Relaxed structures from a DFT study of these cases:
- a 2-atom Zn cluster on Rh(111)
- a single Zn adatom on Rh(111)
- a 3-atom Zn cluster on Rh(111)
- a 4-atom Zn cluster on Rh(111)
- a 5-atom Zn cluster on Rh(111)
- a 6-atom Zn cluster on Rh(111)

They can include metastable forms and reference structures, such as a clean host or a free molecule. Learned potentials proposed many of the starting structures, and made any amorphous part.

A slab (Rh64Zn6), relaxed in PBEsol with the first 32 atoms held:
70
Lattice="10.692 0 0 5.346 9.2596 0 0 0 25.047" pbc="T T F"
Rh 1.336 0.772 1.996
Rh 4.01 0.772 1.996
Rh 6.682 0.772 1.996
Rh 9.356 0.772 1.996
Rh 2.673 3.087 1.996
Rh 5.346 3.087 1.996
Rh 8.019 3.087 1.996
Rh 10.692 3.087 1.996
Rh 4.01 5.401 1.996
Rh 6.682 5.401 1.996
Rh 9.356 5.401 1.996
Rh 12.028 5.401 1.996
Rh 5.346 7.716 1.996
Rh 8.019 7.716 1.996
Rh 10.692 7.716 1.996
Rh 13.365 7.716 1.996
Rh 2.673 1.543 4.178
Rh 5.346 1.543 4.178
Rh 8.019 1.543 4.178
Rh 10.692 1.543 4.178
Rh 4.01 3.858 4.178
Rh 6.682 3.858 4.178
Rh 9.356 3.858 4.178
Rh 12.028 3.858 4.178
Rh 5.346 6.173 4.178
Rh 8.019 6.173 4.178
Rh 10.692 6.173 4.178
Rh 13.365 6.173 4.178
Rh 6.682 8.488 4.178
Rh 9.356 8.488 4.178
Rh 12.028 8.488 4.178
Rh 14.702 8.488 4.178
Rh 5.343 0.004 6.327
Rh 1.341 2.321 6.331
Rh 4.004 2.319 6.326
Rh 6.68 2.316 6.335
Rh 9.356 2.321 6.329
Rh 5.339 4.632 6.327
Rh 8.014 4.631 6.326
Rh 10.695 4.629 6.324
Rh 13.363 4.631 6.34
Rh 4.006 6.938 6.331
Rh 6.687 6.943 6.331
Rh 9.36 6.943 6.34
Rh 12.031 6.943 6.324
Rh 5.351 9.257 6.327
Rh 8.023 9.258 6.332
Rh 13.36 9.256 6.33
Rh 1.33 0.771 8.479
Rh 4.015 0.8 8.505
Rh 6.693 0.783 8.486
Rh 9.357 0.772 8.47
Rh 2.681 3.042 8.507
Rh 10.688 3.037 8.504
Rh 5.357 3.081 8.478
Rh 8.016 3.073 8.485
Rh 4.053 5.419 8.51
Rh 6.661 5.384 8.501
Rh 9.333 5.378 8.489
Rh 12.02 5.407 8.493
Rh 5.345 7.724 8.477
Rh 7.995 7.731 8.521
Rh 10.701 7.749 8.488
Rh 13.406 7.745 8.505
Zn 10.615 4.54 10.516
Zn 2.675 4.628 10.463
Zn 7.972 6.135 10.514
Zn 12.063 7.054 10.516
Zn 9.366 8.539 10.514
Zn 10.024 6.552 11.85

A slab (Rh64Zn6, net moment 2.8 μB), relaxed in r2SCAN+rVV10 with the first 32 atoms held:
70
Lattice="10.7147 0 0 5.3573 9.2792 0 0 0 25.1" pbc="T T F"
Rh 1.339 0.774 2
Rh 4.019 0.774 2
Rh 6.696 0.774 2
Rh 9.376 0.774 2
Rh 2.679 3.093 2
Rh 5.357 3.093 2
Rh 8.036 3.093 2
Rh 10.715 3.093 2
Rh 4.019 5.412 2
Rh 6.696 5.412 2
Rh 9.376 5.412 2
Rh 12.054 5.412 2
Rh 5.357 7.732 2
Rh 8.036 7.732 2
Rh 10.715 7.732 2
Rh 13.393 7.732 2
Rh 2.679 1.546 4.187
Rh 5.357 1.546 4.187
Rh 8.036 1.546 4.187
Rh 10.715 1.546 4.187
Rh 4.019 3.866 4.187
Rh 6.696 3.866 4.187
Rh 9.376 3.866 4.187
Rh 12.054 3.866 4.187
Rh 5.357 6.186 4.187
Rh 8.036 6.186 4.187
Rh 10.715 6.186 4.187
Rh 13.393 6.186 4.187
Rh 6.696 8.506 4.187
Rh 9.376 8.506 4.187
Rh 12.054 8.506 4.187
Rh 14.733 8.506 4.187
Rh 4.018 2.312 6.349
Rh 6.706 2.314 6.341
Rh 9.375 2.326 6.341
Rh 12.045 2.314 6.34
Rh 5.364 4.643 6.349
Rh 13.387 4.643 6.349
Rh 9.375 6.959 6.333
Rh 14.733 6.97 6.34
Rh 5.363 9.276 6.342
Rh 13.388 9.276 6.341
Rh 8.043 4.645 6.351
Rh 10.708 4.645 6.351
Rh 6.705 6.962 6.351
Rh 12.046 6.962 6.351
Rh 8.037 9.27 6.351
Rh 10.713 9.271 6.352
Rh 1.376 0.801 8.539
Rh 4.018 0.775 8.516
Rh 6.66 0.801 8.539
Rh 9.375 0.773 8.466
Rh 2.695 3.102 8.502
Rh 5.341 3.102 8.502
Rh 7.993 3.111 8.539
Rh 10.757 3.111 8.539
Rh 4.018 5.394 8.502
Rh 6.695 5.412 8.516
Rh 9.375 5.434 8.538
Rh 12.056 5.411 8.516
Rh 5.351 7.687 8.539
Rh 8.055 7.721 8.538
Rh 10.695 7.721 8.538
Rh 13.399 7.687 8.539
Zn 9.375 3.838 10.509
Zn 6.672 8.52 10.509
Zn 12.078 8.52 10.509
Zn 8.021 1.555 10.559
Zn 10.729 1.555 10.559
Zn 14.732 8.488 10.559

A slab (Rh64Zn6), relaxed in RPBE with the first 32 atoms held:
70
Lattice="10.9002 0 0 5.4501 9.4399 0 0 0 25.5347" pbc="T T F"
Rh 1.362 0.787 2.035
Rh 4.088 0.787 2.035
Rh 6.812 0.787 2.035
Rh 9.538 0.787 2.035
Rh 2.725 3.147 2.035
Rh 5.45 3.147 2.035
Rh 8.175 3.147 2.035
Rh 10.9 3.147 2.035
Rh 4.088 5.506 2.035
Rh 6.812 5.506 2.035
Rh 9.538 5.506 2.035
Rh 12.262 5.506 2.035
Rh 5.45 7.866 2.035
Rh 8.175 7.866 2.035
Rh 10.9 7.866 2.035
Rh 13.625 7.866 2.035
Rh 2.725 1.573 4.259
Rh 5.45 1.573 4.259
Rh 8.175 1.573 4.259
Rh 10.9 1.573 4.259
Rh 4.088 3.933 4.259
Rh 6.812 3.933 4.259
Rh 9.538 3.933 4.259
Rh 12.262 3.933 4.259
Rh 5.45 6.293 4.259
Rh 8.175 6.293 4.259
Rh 10.9 6.293 4.259
Rh 13.625 6.293 4.259
Rh 6.812 8.653 4.259
Rh 9.538 8.653 4.259
Rh 12.262 8.653 4.259
Rh 14.988 8.653 4.259
Rh 4.088 2.352 6.444
Rh 6.825 2.353 6.447
Rh 12.25 2.353 6.447
Rh 5.457 4.724 6.445
Rh 13.618 4.724 6.444
Rh 9.538 7.08 6.438
Rh 14.988 7.094 6.447
Rh 9.538 2.362 6.451
Rh 8.182 4.722 6.452
Rh 10.894 4.722 6.452
Rh 6.818 7.084 6.452
Rh 12.257 7.084 6.452
Rh 5.452 9.438 6.451
Rh 8.174 9.433 6.452
Rh 10.901 9.433 6.453
Rh 13.623 9.438 6.451
Rh 4.088 0.794 8.643
Rh 9.538 0.786 8.629
Rh 2.744 3.158 8.63
Rh 5.431 3.158 8.63
Rh 4.087 5.485 8.63
Rh 6.806 5.502 8.643
Rh 12.269 5.503 8.643
Rh 1.402 0.811 8.686
Rh 6.774 0.811 8.686
Rh 8.134 3.168 8.686
Rh 10.941 3.168 8.686
Rh 9.537 5.529 8.667
Rh 5.448 7.82 8.686
Rh 13.627 7.82 8.686
Rh 8.195 7.855 8.667
Rh 10.881 7.855 8.667
Zn 9.538 3.961 10.716
Zn 6.837 8.638 10.715
Zn 12.24 8.638 10.716
Zn 8.12 1.605 10.767
Zn 10.956 1.605 10.767
Zn 14.988 8.588 10.766

A slab (Rh64Zn6, net moment 2.7 μB), relaxed in r2SCAN+rVV10 with the first 32 atoms held:
70
Lattice="10.7147 0 0 5.3573 9.2792 0 0 0 25.1" pbc="T T F"
Rh 1.339 0.774 2
Rh 4.019 0.774 2
Rh 6.696 0.774 2
Rh 9.376 0.774 2
Rh 2.679 3.093 2
Rh 5.357 3.093 2
Rh 8.036 3.093 2
Rh 10.715 3.093 2
Rh 4.019 5.412 2
Rh 6.696 5.412 2
Rh 9.376 5.412 2
Rh 12.054 5.412 2
Rh 5.357 7.732 2
Rh 8.036 7.732 2
Rh 10.715 7.732 2
Rh 13.393 7.732 2
Rh 2.679 1.546 4.187
Rh 5.357 1.546 4.187
Rh 8.036 1.546 4.187
Rh 10.715 1.546 4.187
Rh 4.019 3.866 4.187
Rh 6.696 3.866 4.187
Rh 9.376 3.866 4.187
Rh 12.054 3.866 4.187
Rh 5.357 6.186 4.187
Rh 8.036 6.186 4.187
Rh 10.715 6.186 4.187
Rh 13.393 6.186 4.187
Rh 6.696 8.506 4.187
Rh 9.376 8.506 4.187
Rh 12.054 8.506 4.187
Rh 14.733 8.506 4.187
Rh 2.684 0.001 6.345
Rh 5.365 0.001 6.348
Rh 1.34 2.321 6.344
Rh 4.015 2.323 6.34
Rh 6.706 2.318 6.346
Rh 9.372 2.323 6.342
Rh 5.354 4.64 6.339
Rh 8.034 4.635 6.349
Rh 10.711 4.638 6.342
Rh 13.393 4.641 6.345
Rh 4.019 6.962 6.344
Rh 6.697 6.957 6.345
Rh 12.053 6.964 6.349
Rh 8.034 0.003 6.356
Rh 9.386 6.953 6.362
Rh 5.357 9.275 6.355
Rh 1.34 0.78 8.512
Rh 4.016 0.81 8.527
Rh 6.662 0.805 8.529
Rh 9.415 0.8 8.528
Rh 2.684 3.087 8.504
Rh 5.357 3.095 8.497
Rh 8.03 3.089 8.515
Rh 10.718 3.056 8.533
Rh 4.033 5.4 8.502
Rh 6.665 5.396 8.534
Rh 9.357 5.395 8.531
Rh 12.083 5.391 8.516
Rh 5.359 7.73 8.511
Rh 8.008 7.745 8.515
Rh 13.42 7.701 8.522
Rh 10.714 7.754 8.548
Zn 10.776 4.577 10.518
Zn 7.957 6.194 10.529
Zn 9.255 8.635 10.531
Zn 13.439 9.236 10.466
Zn 12.263 6.879 10.566
Zn 10.093 6.642 11.688

A slab (Rh64Zn6), relaxed in RPBE with the first 32 atoms held:
70
Lattice="10.9002 0 0 5.4501 9.4399 0 0 0 25.5347" pbc="T T F"
Rh 1.362 0.787 2.035
Rh 4.088 0.787 2.035
Rh 6.812 0.787 2.035
Rh 9.538 0.787 2.035
Rh 2.725 3.147 2.035
Rh 5.45 3.147 2.035
Rh 8.175 3.147 2.035
Rh 10.9 3.147 2.035
Rh 4.088 5.506 2.035
Rh 6.812 5.506 2.035
Rh 9.538 5.506 2.035
Rh 12.262 5.506 2.035
Rh 5.45 7.866 2.035
Rh 8.175 7.866 2.035
Rh 10.9 7.866 2.035
Rh 13.625 7.866 2.035
Rh 2.725 1.573 4.259
Rh 5.45 1.573 4.259
Rh 8.175 1.573 4.259
Rh 10.9 1.573 4.259
Rh 4.088 3.933 4.259
Rh 6.812 3.933 4.259
Rh 9.538 3.933 4.259
Rh 12.262 3.933 4.259
Rh 5.45 6.293 4.259
Rh 8.175 6.293 4.259
Rh 10.9 6.293 4.259
Rh 13.625 6.293 4.259
Rh 6.812 8.653 4.259
Rh 9.538 8.653 4.259
Rh 12.262 8.653 4.259
Rh 14.988 8.653 4.259
Rh 1.363 2.362 6.442
Rh 4.084 2.359 6.442
Rh 6.821 2.356 6.443
Rh 9.536 2.363 6.443
Rh 5.449 4.723 6.441
Rh 8.175 4.716 6.45
Rh 10.897 4.721 6.449
Rh 13.62 4.723 6.447
Rh 6.817 7.08 6.45
Rh 14.985 7.085 6.446
Rh 5.45 9.436 6.45
Rh 8.181 9.436 6.449
Rh 5.458 0 6.452
Rh 8.173 0 6.46
Rh 9.548 7.073 6.463
Rh 12.263 7.084 6.457
Rh 1.361 0.795 8.636
Rh 2.731 3.14 8.632
Rh 5.448 3.149 8.625
Rh 8.167 3.142 8.643
Rh 4.101 5.494 8.629
Rh 5.452 7.867 8.638
Rh 4.082 0.822 8.669
Rh 6.779 0.822 8.666
Rh 9.579 0.812 8.661
Rh 10.904 3.111 8.667
Rh 6.78 5.49 8.667
Rh 9.517 5.488 8.67
Rh 12.291 5.484 8.675
Rh 13.651 7.837 8.681
Rh 8.149 7.879 8.675
Rh 10.898 7.886 8.672
Zn 10.939 4.631 10.729
Zn 8.079 6.27 10.741
Zn 9.481 8.768 10.743
Zn 13.69 9.435 10.679
Zn 12.418 7.025 10.777
Zn 10.23 6.71 12.088
